Computed values

WC predicts that ordered Cs₀.₂K₀.₄Na₀.₄H [C2/m] has a computed band gap of 2.48 eV.
mBEEF predicts that BeMgSe₂ [Pmc2₁] has a computed band gap of 3.82 eV.